DFT results

formula	symmetry	case	functional	remark	result
a-SiCN:H (39 at.% H, Si36N22C28H54)	-	reaction Si-CH3 + H2 → Si-H + CH4 of one molecule with one Si-CH3 bond, scissile bond of 1.87 Å chosen to give a low-energy transition structure, attacked Si center bearing 2 N and 2 C, departing C bearing 3 H and 1 Si, angled 109°, 110° and 114° from that bond	PBE0-D3(BJ) on r2SCAN+rVV10 geometries	the same calculation in r2SCAN+rVV10 missed its lab check on reaction energies; the glass is a bond-switching model	E(reacted glass) + E(gas-phase by-product) − E(pristine glass) − E(gas-phase reactant) -0.29 eV
clean (110) facet of W	-	reaction Hf(NMe2)4 → C8H23HfN4* + H* (by C-H scission; Hf(NMe2)4 = tetrakis(dimethylamido)hafnium) at a full inhibitor layer of chlorotrimethylsilane (bound by SiMe3Cl → SiC3H9* + Cl*; 2.0 per nm²), less one molecule per cell,, simulation cell cross-section 1.48 nm²	r2SCAN+rVV10	not checked against measurements; the inhibitors move aside, over an unknown barrier	ΔE_rxn (separated reactants → adsorbed products) -2.84 eV
amorphous InGaZnO_x (In/Ga/Zn molar ratio 2/1/1)	-	O atom (bonded to 4 In; 3.88 Å from the defect) at interstitial H (charge -1; as a hydroxyl; nearest metals In at 2.5 Å, Zn at 2.5 Å, In at 2.6 Å, In at 2.6 Å and Zn at 2.7 Å)	HSE06 on r2SCAN geometries	such values missed their lab check; a learned potential made the glass; metals trap two of the electrons, and in HSE06 such forms are almost never as stable as charge +1	¹⁷O quadrupole coupling C_Q (eQV_zz/h) -2.06 MHz
D022 Ga3Hf	I4/mmm	-	RPBE	not checked against measurements	ballistic-limit conductance per cross-sectional area, current crossing the (001) plane 0.453 ×10¹⁵ S/m²; ballistic-limit conductance per cross-sectional area, current crossing the (100) plane 0.520 ×10¹⁵ S/m²; ballistic-limit conductance per cross-sectional area, current crossing the (110) plane 0.475 ×10¹⁵ S/m²; ballistic-limit conductance per cross-sectional area, current crossing the (101) plane 0.517 ×10¹⁵ S/m²; ballistic-limit conductance per cross-sectional area, current crossing the (111) plane 0.478 ×10¹⁵ S/m²; orientation-averaged ballistic conductance per unit area 0.492 ×10¹⁵ S/m²